First-principles data

crystal	case	functional	remark	log10(k$_1$/s⁻¹), forward step, T = 200 °C	log10(k$_1$/s⁻¹), forward step, T = 300 °C	log10(k$_1$/s⁻¹), forward step, T = 400 °C	log10(reaction probability per collision from the gas) at 300 °C, site blocking by the layer ignored
reaction SiHCl3* → SiCl3* + H* on Si-terminated tetragonal MoSi2(112) precovered with 3.6 (Cp) per nm²	1.65 nm² of surface per periodic cell	harmonic transition-state theory on rev-vdW-DF2	this method missed its lab check on clean surfaces' barriers; the barrier may be too high, as the path starts above the reactants' lowest state; the layer rearranges into a higher form than its reference, and a lower one may exist; the search may have missed a lower arrangement of the layer; the barrier may be too low, as DFT didn't follow the whole path; may be too fast, as any rise to the separated fragments isn't counted	-5.0	-1.9	0.2	-15.4